Computed values

When potassium metagallate (KGaO2) (Pna21, No. 33) is calculated with r²SCAN, the hydrostatic piezoelectric coefficient d_h is 4.0 pC/N, the lowest eigenvalue of the piezoelectric strain tensor d_3jk (field along polar axis 3) is -9.3 pC/N, the highest piezoelectric charge constant in shear is 19.2 pC/N and the highest piezoelectric coupling k² for thickness-shear vibration is 6.9 %.
When ZrCdTl2 (P4/mmm, No. 123) is calculated with r²SCAN, the magnetization M is 0.00 μB/atom.
We ran r²SCAN, for the best-conducting or the mean polarisation on MoO2F (Imma, No. 74) and found that its ħω_p of the lowest plasmon (most conductive polarisation or polarisation average) is 2.23 eV.
When Ni11GaGe4Si2O24 (P-3m1) is calculated with r²SCAN, the elastic shear modulus is 79 GPa and the elastic modulus is 210 GPa.